formula, symmetry, case, functional, remark, result
HfZrGe2O8, I-4, "+1.6% biaxial strain parallel to (001), zero out-of-plane strain", PBE, -, conduction-band effective mass 0.77 mₑ
HfSi2O6, C2, -, MACE-MPA-0+D3(BJ) (machine-learned potential), -, cell volume per atom 15.4 Å3/atom
Li2ClBr, R-3m, +0.75% shear strain between [1-100] and [0001], PBE, without LO-TO splitting, highest phonon wavenumber at q = 0 (without LO–TO splitting) 369 cm-1
wurtzite zinc selenide, -, "+2% biaxial strain parallel to (0001), zero out-of-plane strain", Stillinger-Weber (force field), -, strain-induced change in total energy 8.478 meV atom⁻¹; ⟨σ∥⟩ (tension positive) 2.982 GPa